Computed values

Calculations on an O atom (of a hydroxyl; neighbours In at 2.14 Å (which has 5 O), In at 2.28 Å (5 O), In at 2.34 Å (6 O); H at 1.027 Å; 1.03 Å from the defect) at interstitial H (charge +1; as a hydroxyl; nearest metals In at 2.6 Å, In at 2.7 Å, In at 2.7 Å, In at 2.9 Å and In at 2.9 Å) in amorphous-phase In₂O₃ with r²SCAN with half a core hole (remark: such values missed their lab check; a learned potential made the glass) yield a defect-induced shift of the same atom's O K-edge onset of 1.73 eV and an E_centroid(with defect) − E_centroid(without defect) for the same atom's O K-edge absorption of 1.37 eV.
With DFT (r2SCAN), we obtain for an In atom (bonded to 4 O; to 6 O without the defect; 2.84 Å from the defect) at an O vacancy holding one H (charge -1; as H on metal; the missing O was bonded to 2 In and 1 Ga; nearest metals Ga at 1.6 Å, In at 1.6 Å, In at 2.8 Å, Ga at 3.2 Å and Zn at 3.5 Å) in amorphous phase of In-Ga-Zn-O with 2:1:2 cation stoichiometry (remark: not checked against measurements; a learned potential made the glass; it may ionize in a larger cell; metals trap two of the electrons, and in HSE06 such forms are almost never as stable as charge +1; without the cell's charged background, about 0.2 eV higher per unit of positive charge; with the core hole its sign may differ) an initial-state contribution to the In 1s binding energy shift from the average over In atoms in the defect-free film of 0.07 eV and an In 1s binding energy shift without final-state effects, relative to the same atom in the absence of the defect of 0.43 eV.
Calculations on N₂O* → N₂* + O* on Ru(0001) precovered with 2.9 CH₂CHCH₂/nm² (1.02 nm² cell) with optB88-vdW//rev-vdW-DF2 (remark: the same calculation in rev-vdW-DF2 missed its lab check on clean surfaces' barriers; the clean surface's value is doubtful) yield a coverage-induced shift of the transition-state energy from its clean-surface value, both relative to the gas phase of -0.24 eV.
Calculations on the reaction 2 Mo((CH3)3CN)2(N(CH3)2)2(g) + 29/2 (CH3)2NNH2(g) → Mo2N(s) + 36 CH2NH(g) + 17 CH4(g) with r²SCAN+rVV10//rev-vdW-DF2 (remark: this method missed its lab check, putting depositions too far uphill) yield a reaction energy from total electronic energies of 18.11 eV, a thermodynamic driving force as ΔG of reaction at 200 °C, each gas at 1 bar of -13.52 eV, a thermodynamic driving force as ΔG of reaction at 300 °C, each gas at 1 bar of -19.31 eV and a thermodynamic driving force as ΔG of reaction at 400 °C, each gas at 1 bar of -25.02 eV.
With r²SCAN on HSE06 geometries, we obtain for O on As's site next to Si on Ga's site in zinc-blende GaAs (space group F-43m) (charge -1, spin 1/2, about Cs symmetry) (remark: this charge is never the stable one) a combined contribution of all arsenic atoms to the net spin magnetisation of 0.40 electrons, a combined contribution of all gallium atoms to the net spin magnetisation of 0.57 electrons, a combined contribution of all oxygen atoms to the net spin magnetisation of 0.03 electrons and a combined contribution of all silicon atoms to the net spin magnetisation of 0.00 electrons.
Calculations on the gas-phase protolysis WH2Cp2 + CH3C(O)OH → WH(CH3C(O)O)Cp2 + H2 with ωB97X-D3(BJ) yield a newly formed W–O bond distance in product 1 of 2.10 Å, a Mayer's bond order for the new tungsten-oxygen bond in the first-listed product of 0.73, a Hirshfeld charge of W in the first product of 0.33 e, a distance between the two newly bonded H atoms in the second product of 0.76 Å and a Mayer bond order of the newly formed hydrogen–hydrogen bond in the second product of 1.00.
With DD-PBE0 on HSE06 geometries, we obtain for a Ti substitutional on Zr neighboring a F substitutional on O in monoclinic ZrO₂ (space group P2₁/c, monoclinic) (charge -1, spin 1, on the O site with 3 Zr at a mean 2.09 Å, about C1 symmetry, nucleus: O with 3 Zr at 2.12 to 2.18 Å and 1 Ti at 2.27 Å, 2.27 Å from the atom with the most spin) (remark: the sign means little, as η is near 1) a ¹⁷O quadrupole coupling constant of 0.59 MHz.
With r²SCAN+rVV10 on rev-vdW-DF2 geometries, we obtain for an ordered monolayer of the thiol C6HF5S (R-SH → RS* + ½ H2, R = pentafluorophenyl) on bare (111)-oriented aluminum surface (remark: not checked against measurements; a thicker slab binds a little more weakly; a small difference, which magnifies errors) a grafting energy per additional molecule between grafting densities of 2.90 and 3.63 nm⁻² (negative = favourable) of -1.6 eV and a grafting energy per additional molecule between grafting densities of 3.63 and 4.15 nm⁻² (negative = favourable) of -0.6 eV.